| formula | space group | case | method | remark | result |
|---|---|---|---|---|---|
| low-density amorphous InGaZnO₄ (4.75 g/cm³) | - | O atom (neighbours Ga at 1.83 Å (which has 4 O), In at 2.14 Å (6 O), In at 2.14 Å (5 O)), quenched, defect-free, sample ID 2, 1 eV broadening applied, energy calibrant: measured ZnO peak | r2SCAN with half a core hole | not checked against measurements; a learned potential made the glass | X-ray absorption cross-section σ at O K-edge peak 1 of 3 1.05 Mb; σ_peak (O K-edge, 2nd of 3 peaks) 0.90 Mb; σ_peak (O K-edge XAS, peak 3 of 3) 0.71 Mb |
| dissociative attachment of a free electron to CuHCl (gas phase, products CuH⁻ and Cl) | - | - | ωB97M-V//ωB97X-D3(BJ) | not checked against measurements | thermochemical threshold at 0 K 2.18 eV |
| bare Rh(111) surface | - | surface Rh atom (bonded to 9 Rh, and to N of the adsorbate; 0.1 Å above the adsorbate-free surface's top heavy atom) beside intact adsorbed NH3, adsorption density 1.01 nm⁻² | r2SCAN ΔSCF on r2SCAN+rVV10 geometries | - | Rh 3d5/2 BE (vs. E_F, one-point calibration to experiment) 307.18 eV; Rh 3d5/2 BE shift from the substrate signal -0.04 eV; Rh 3d5/2 XPS shift due to initial-state effects, measured from the substrate's own peak -0.20 eV; relaxation contribution to the Rh 3d5/2 chemical shift with respect to the substrate peak 0.16 eV |
| adsorbed SiF₂CH₃ on Co/Si-terminated CoSi(100) | - | - | rev-vdW-DF2 | - | q_ads (Bader) 0.01 e; adsorption-induced work function shift Δφ for a surface area of 1.17 nm² per adsorbate 0.38 eV; highest unscaled harmonic adsorbate frequency ω_max 3023 cm-1 |
| PdCl₂(OH)(H₂O)⁻ (aq) | - | square-planar geometry, singlet state | B3LYP-D4/C-PCM with no outer waters | - | r(O–H) for the most positive H 0.973 Å; vibrational ZPE 105.7 kJ/mol; CN_Pd 4 |
| the reaction Ti(N(CH3)2)2Cl2* + Si* → Ti(N(CH3)2)2Cl* + SiCl* on Si-terminated C54-TiSi2(111) | - | - | harmonic transition-state theory on optB88-vdW//rev-vdW-DF2 | the same calculation in rev-vdW-DF2 missed its lab check on barriers; the surface itself rearranges; the barrier may be too low, as DFT didn't follow the whole path | log10(k_f/s⁻¹) at 200 °C, per site at unit coverages 4.7; log10(k_f/s⁻¹) at 300 °C, per site at unit coverages 6.2; log10(k_f/s⁻¹) at 400 °C, per site at unit coverages 7.2 |
| TaCl5 adsorbed on bare Mo(110) | - | coverage 0.89 per nm², intact | r2SCAN+rVV10 | at best metastable, as a reacted form is lower in r2SCAN+rVV10 | d_min(Cl_ads-Mo_surf) 2.46 Å; d_min(Ta_ads-Mo_surf) 2.68 Å; largest change in Ta-Cl bond length on adsorption 0.265 Å |
| (0001)-oriented α-Al₂O₃ with a hydroxylated surface (15.3 bridging OH sites/nm²) | - | band of the rock of CH3 bonded to Si (mixed with the bend of OH bonded to two Al; the highest in wavenumber of 3 such; 4 modes per cell) at the reacting site after the step O-H* + SiMe3(NMe2) → O-SiMe3* + HNMe2, cell covering 1.4 square nanometres | rev-vdW-DF2 | not checked against measurements; the product may have lower forms | integrated IR absorption intensity per cell, polarised along the surface normal 70 km/mol |
| freestanding (211)-oriented antipolar Pbca ZrO₂ thin film with a thickness of 5 cation layers | - | indexing cell 10.1 × 5.3 × 5.1 Å, biaxial strain: -1.5%, adsorbates: none | r2SCAN+rVV10 | not checked against measurements | longitudinal in-plane stress along the cell's 7.21 Å side in an equally strained bulk crystal (tension taken as positive) -6.39 GPa; σ_22 for bulk material strained to match the film (axis 2 in-plane and perpendicular to the 7.21 Å cell edge, tension positive) -6.51 GPa; absolute in-plane shear stress of the equally strained bulk along the 7.21 Å lattice vector 0.61 GPa; surface excess stress parallel to the cell edge of length 7.21 Å (positive values indicate tension) 4.00 N/m; τ_⊥ (surface stress normal to the 7.21 Å cell edge, tension positive) 3.93 N/m; absolute off-diagonal component of the surface stress tensor, with one axis along the 7.21 Å cell edge 0.25 N/m |
| one added water molecule (whole or as two hydroxyls) in amorphous Ga-Zn oxide (Ga:Zn = 1:1) | - | at a site beside a void where it rests at charge 0 as two hydroxyls, with O bonded to Ga at 2.01 Å, Zn at 2.10 Å, Ga at 2.14 Å, and O bonded to Ga at 2.01 Å, Zn at 2.04 Å, Fermi level at the conduction band minimum, against water vapour | hybrid DFT (HSE06) | a learned potential made the glass; not checked against measurements, and a related check on crystals missed; without dispersion; one site in one model | E_form, charge state 0 -0.25 eV |
| oxygen vacancy near the a-HfO₂/a-Al₂O₃ interface | - | 1.9 Å into the amorphous Al2O3 from interface 1, total charge +2, reaction: H in the O vacancy + H on a nearby anion → the vacancy + H2 | r2SCAN + transition-state theory with a kT/h prefactor | one path at one site in one model; not checked against measurements | common logarithm of the forward rate coefficient in s⁻¹, with zero-point correction, at 125 °C 8.7; common logarithm of the forward rate coefficient in s⁻¹, with zero-point correction, at 400 °C 10.6 |
| gas-phase dissociative electron attachment e⁻ + TeH(SMe) → Te(SMe) + H⁻ | - | - | r2SCAN-D4//ωB97X-D3(BJ) | not checked against measurements | thermochemical threshold at 0 K 1.75 eV |
| CH₃CH₂CH₂CH/t-WSi₂(112) (Si-terminated) | - | - | r2SCAN+rVV10//rev-vdW-DF2 | the same calculation in rev-vdW-DF2 missed its lab check | formation energy w.r.t. CH₄(g) + H₂(g) 2.48 eV |
| amorphous HfO2 with 6.7 OH per nm², after adsorbing 3.3 HCl per nm² | - | 1.20 nm² cell | r2SCAN+rVV10 | a rebuilt layer, which a real surface needn't reach; one patch of a glass that a learned potential made | highest occupied state of the slab relative to the vacuum level -6.71 eV; slab E_C relative to the vacuum level -2.31 eV |
| 4H-SiC | P6₃mc, hexagonal | carbon self-interstitial (Cᵢ), 4H polytype, charge +1, spin 1/2, about C1 symmetry, nucleus: C with 1 C at 1.31 Å and 2 Si at 1.83 to 1.84 Å, part of the defect, 1.31 Å from the atom with the most spin | hybrid DFT (HSE06) | - | isotropic ¹³C hyperfine coupling constant 3.14 MHz; ¹³C anisotropic hyperfine parameter b (A∥ = a + 2b) 30.4 MHz; local spin population from Voronoi analysis 0.249 electrons; site-projected net spin of s character (PAW sphere) 0.005 electrons; local p-channel spin population (PAW-sphere projection) 0.130 electrons |
| wurtzite ZnO | P63mc | N on O's site next to N on O's site, charge +1, spin 1/2, about C1 symmetry, nucleus: Zn with 3 O at 1.92 to 1.93 Å and 1 N at 2.11 Å, 2.82 Å from the atom with the most spin | PBEsol on HSE06 geometries | this charge is never the stable one; the isotropic part lacks core polarization | ⁶⁷Zn isotropic hyperfine interaction A_iso 35.3 MHz; axial component (A∥ − A_iso)/2 of the ⁶⁷Zn hyperfine tensor 3.10 MHz |
| graphene-supported Fe_4 cluster | - | lowest-energy non-flat-lying structure | r2SCAN+rVV10 | - | shortest Fe-Fe distance in the cluster 2.30 Å; distance to the nearest surface C atom 2.31 Å; overall charge state of the cluster from Bader charge analysis 1.30 e; m_s of the cluster (Hirshfeld, net) 11.2 Bohr magnetons; cluster–support adhesion energy, E_adh (gas-phase cluster fixed in the adsorbed geometry as reference, positive for binding) 1.16 eV |
| PtSi | Pnma, orthorhombic | platinum self-interstitial (Ptᵢ) | RPBE + dilute-defect thermodynamics | not checked against measurements; the crystal distorts easily, so it may depend on the cell; may depend on the cell's size | effective energy of formation of the defect at low temperature, stoichiometric crystal 2.67 eV |
| the reaction NbF5(g) + Si2Cl6(g) + 11/2 H2(g) → NbSi2(s) + 6 HCl(g) + 5 HF(g) | - | - | ωB97M-V with measured sublimation enthalpies and rev-vdW-DF2's formation energy of the solid | this method missed its lab check | reaction enthalpy at 298 K 6.55 eV |
| gaseous ReBr2 | - | name: rhenium dibromide | ωB97X-D3(BJ) | - | Re–Br distance (center to ligand) 2.420 Å; ∠Br–Re–Br 180 degrees |
| α-AlF₃(01-12) carrying one AlF₃ adspecies | - | reaction AlH3* → AlH3(g) at the added Al atom (originally bonded to 5 F), simulation cell with a 1.92 nm² cross-section parallel to the surface | r2SCAN+rVV10 | not checked against measurements | energy to desorb the etch product 2.40 eV |
| Co(CH₃N(CH₃)CH₂CHN(CH₃)CH₃)Cl₂* → CoCl₂* + CH₃N(CH₃)CH₂CHN(CH₃)CH₃* on the Si-terminated CoSi₂(111) surface | - | - | harmonic transition-state theory on RPBE//rev-vdW-DF2 | a bond is so stretched that an adsorbate may be little more than its pieces; the barrier may be far too high, as the path may not begin at the reactant's lowest pose; no saddle was found on the path | log10(k_f/s⁻¹) at 200 °C 8.6; log10(k_f/s⁻¹) at 300 °C 9.5; log10(k_f/s⁻¹) at 400 °C 10.2 |
| reaction Ir(EtCp)(cod)* → Ir(cyclo[C(CHCH3)CHCHCHCH])(cod)* + H* on Ir(111) precovered with 0.6 (EtCp) per nm² | - | 1.61 nm² cell, cod: 1,5-cyclooctadiene | rev-vdW-DF2 | this method missed its lab check on clean surfaces' barriers | activation barrier relative to the adsorbed reactant 0.75 eV |
| gas-phase reaction Ni(dmamp)2 + H2 → NiH(dmamp) + Hdmamp | - | dmamp: 1-dimethylamino-2-methyl-2-propoxo | r2SCAN-D4//PBE0-D3(BJ) | not checked against measurements; the saddle lies below the separated products; a ground state's spin is unsure; the program warned about an electronic state; the products need a change of spin; oxidative addition wasn't searched | enthalpy of activation at 298 K (one step, relative to separated reactants) 122.6 kJ/mol |
| polar orthorhombic (Pca21) ZrO2 with Sn on 12.5% of the cation sites | - | stress-free, one quasi-random Zr28Sn4O64 cell, single domain, axis 1 the long one and 3 along the polarization as counted from fluorite | DFT (r2SCAN) | not checked against measurements | piezoelectric charge constant d33 -4.7 pm/V; piezoelectric charge constant d31 -15.5 pm/V; piezoelectric charge constant d32 -2.2 pm/V; piezoelectric charge constant d15 -8.2 pm/V; piezoelectric charge constant d24 6.1 pm/V; d33,f with in-plane substrate clamping, along c -7.09 pm/V |
| aqueous [RuO₄] complex | - | tetrahedral, spin multiplicity 1 | B3LYP-D4/C-PCM with no outer waters | - | vibrational ZPE 33.1 kJ/mol; Ru–L sym. str. harmonic freq. 969 cm-1; CN_Ru 4 |
| amorphous SiO₂ surface carrying 4.1 × 10¹⁴ OH/cm² | - | band of the antisymmetric N-C stretch of CH3 bonded to N (mixed with the skeletal bend at Si bonded to C, two N and O; rock of CH3 bonded to N; one mode per cell) at the reacting site after the step O-H* + SiMe2(NMe2)2 → O-SiMe(NMe2)2* + CH4, cell covering 1.5 square nanometres | r2SCAN+rVV10 | such values missed their lab check in r2SCAN+rVV10; one small patch, and a learned potential made the glass; the product may have lower forms | ν̃_harm 1200 cm-1 |
| dimerized Si(100)-(2×1) with one terminal Si-H bond per dimer atom | - | etch step (*Si)2(*SiH)SiH + HCl(g) → (*Si)2SiHCl + *SiH2 (HCl breaking the Si-Si dimer bond; biaxially strained by -2%), computational cell spanning 1.14 nm² in the surface plane | r2SCAN+rVV10 | - | dipole change Δμ per cell along the outward surface normal (TS minus starting surface) -0.49 e Å; transition-state Hirshfeld charge of the reacting chlorine atom -0.26 e; transition-state Hirshfeld charge of the reacting hydrogen atom -0.04 e; change in outward dipole moment per cell from the initial surface to the adsorbed products -0.12 e Å |
| ordered Hf₀.₅Zr₀.₅O₂ | P2₁, monoclinic | carbon in an interstitial position (Cᵢ), alloy with ordered site occupancies | hybrid DFT (HSE06) | a lower state may be missing; a charge may not be stable; the host's gap may be too narrow; this method missed its lab check | (2+/+) thermodynamic transition level above the valence band edge 3.36 eV; (2+/+) thermodynamic transition level below the conduction band edge 2.39 eV; (+/0) thermodynamic transition level above the valence band edge 3.43 eV; (+/0) thermodynamic transition level below the conduction band edge 2.32 eV; (0/-) thermodynamic transition level above the valence band edge 3.55 eV; (0/-) thermodynamic transition level below the conduction band edge 2.20 eV |
| polar Pca2₁ phase of Hf₀.₅Zr₀.₅O₂ with 6.25 cat.% Sc and compensating vacancies on 1.56% of O sites | - | (111)-oriented film at +2% biaxial strain, single Hf₁₅Zr₁₅Sc₂O₆₃ special quasirandom structure | DFT (LDA) | not checked against measurements | mean static k value at fixed strain 25.4; ε_⊥ (static, normal to the film plane, fixed strain) 24.3; tr(ε_∞)/3 5.27; static dielectric constant along the long a axis at fixed strain 21.3; κ along b (static, fixed strain) 26.9; static k value along the polar c axis at fixed strain 28.1 |
| HCHO* → HCO* + H* on Co(0001) | - | - | harmonic transition-state theory on r2SCAN+rVV10//rev-vdW-DF2 | the same calculation in rev-vdW-DF2 missed its lab check on barriers | log10(k_f/s⁻¹) at 200 °C 11.2; log10(k_f/s⁻¹) at 300 °C 11.5; log10(k_f/s⁻¹) at 400 °C 11.8; log10 k_b (s⁻¹ per site, unit coverages) at 300 °C 9.1; log10 of the reaction probability per gas-surface collision at 300 °C 0.0 |
| β-Si₃N₄ | - | silicon–nitrogen divacancy (V_Si–V_N), charge +1, spin 1, on the N site with 3 Si at a mean 1.73 Å, about C1 symmetry, nucleus: N with 3 Si at 1.70 to 1.74 Å, 4.83 Å from the atom with the most spin, mean of 2 alike | hybrid DFT (HSE06) | - | smallest-magnitude principal value of the ¹⁴N hyperfine tensor 1.76 MHz; ¹⁴N HFC principal value A_ii (second largest in magnitude) 1.83 MHz; ¹⁴N hyperfine A-tensor eigenvalue with the largest absolute value 5.85 MHz; core polarisation term of the ¹⁴N isotropic HFCC -1.22 MHz |